Crystal	Space group	Theory	DD-r2SCANH minimum direct gap minus fundamental gap [eV]
As1 Be1 Li1	P4/nmm, No. 129	DD-r2SCANH with spin-orbit coupling	0.34
Br1 F4 Na1	I4/mcm, No. 140	DD-r2SCANH with spin-orbit coupling	0.00
H1 Ni1 Rb1 Se2	Cmce, No. 64	DD-r2SCANH with spin-orbit coupling	0.16
Mg1 O3 Si1	Cc, No. 9	DD-r2SCANH	0.00
Hf2 Lu1 O8 Ta1	C2, No. 5	DD-r2SCANH with spin-orbit coupling	0.20
Cd1 F6 Pb2	Immm, No. 71	DD-r2SCANH with spin-orbit coupling	0.33
As1 Na3	P63cm, No. 185	DD-r2SCANH with spin-orbit coupling	0.00
scheelite SrWO4	I41/a, No. 88	DD-r2SCANH with spin-orbit coupling	0.00
N1 O1 Sb1 Th2	I-4m2, No. 119	DD-r2SCANH with spin-orbit coupling	0.00
K2PtS2	Immm	DD-r2SCANH with spin-orbit coupling	0.60
RbKO	Pnma	DD-r2SCANH with spin-orbit coupling	0.00
Cl1 O2 Pa1	Cmcm, No. 63	DD-r2SCANH with spin-orbit coupling	0.19